Calculated properties

HSE06 hybrid DFT gives a Cd-for-Mg substitution (Cd_{Mg}) in Mg₄IrCu (No. 97) (substituted fraction x = 1/32) a density of states within about 0.4 eV of the Fermi energy of 0.202 states/eV per atom. HSE06 hybrid DFT gives a Fe-for-Co substitution (Fe_{Co}) in CoCrP₂ (No. 11) (Fe doping level: 25%) a density of states within about 0.4 eV of the Fermi energy of 0.379 states/eV per atom. r2SCAN+SOC predicts that ZrTi₃NbN₅ (No. 160) has a density of states within about 0.4 eV of the Fermi energy of 0.405 states/eV per atom. GGA-PBEsol gives Zn substituting for Ni (site 2 of 3) in Mn2Fe4Co3Ni3 (Pm) (1 in 12) (remark: doubtful) a density of states within about 0.4 eV of the Fermi energy of 1.248 states/eV per atom, a spin polarization near the Fermi level of 2.45 %, a total magnetic moment per cell of 47.23 μB and a maximum local spin moment of 2.458 μB. HSE06 hybrid DFT predicts that Nb₄Mo₈IrRh₃ (No. 8) has a density of states within about 0.4 eV of the Fermi energy of 0.813 states/eV per atom. GGA-PBEsol predicts that a neutral Sn monovacancy (V_{Sn}) in Ni₉Sn₂Sb (No. 139) (48 atoms/cell) has a density of states within about 0.4 eV of the Fermi energy of 1.035 states/eV per atom. HSEsol gives Zn substituting for Al (site 1 of 3) in AgAl (P3m1) (3.7% Zn) a density of states within about 0.4 eV of the Fermi energy of 0.251 states/eV per atom. r2SCAN meta-GGA gives a Zn-for-Fe substitution (Zn_{Fe}) (site 2 of 3) in Fe₆Co₃PtNi₂ (No. 123) (Zn doping level: 8.33%) a density of states within about 0.4 eV of the Fermi energy of 0.647 states/eV per atom, a spin polarization near the Fermi level of -59.37 %, a total magnetic moment per cell of 45.84 μB and a maximum local spin moment of 3.062 μB. PBEsol+D3(BJ) gives a neutral Sb-on-Zn antisite in Ca3Au2Zn2Sb4 (P-3m1) (44-atom cell) a density of states within about 0.4 eV of the Fermi energy of 0.180 states/eV per atom. r2SCAN meta-GGA gives Sr2Au4AlSn3 (P-4m2) a density of states within about 0.4 eV of the Fermi energy of 0.368 states/eV per atom. PBEsol+D3(BJ) gives La₂Zn₆SiGe (No. 38) a density of states within about 0.4 eV of the Fermi energy of 0.294 states/eV per atom. r2SCAN meta-GGA gives Co substituting for Rh (12-fold site) in Rh3Al (P4/mbm) (1 in 24) a density of states within about 0.4 eV of the Fermi energy of 0.781 states/eV per atom, a spin polarization near the Fermi level of -1.13 %, a total magnetic moment per cell of 2.101 μB and a maximum local spin moment of 2.002 μB.